First-principles data

According to DFT (PBEsol), the band of the O-H stretch of OH bonded to C and Hf (one mode per cell) at the reacting site after the step O-HfCl3* + glycol → O-HfCl2(OCH2CH2OH)* + HCl (earlier: HfCl4 binds at O-H and loses Cl as HCl) on Q³ α-cristobalite SiO2(101) surface (4.9 SiOH nm⁻²) (1.6 nm² cell) (remark: not checked against measurements; another conformer than in r2SCAN+rVV10; the product may have lower forms; rough, from few k-points) has a total in-plane IR intensity per cell (both components added) of 40 km/mol.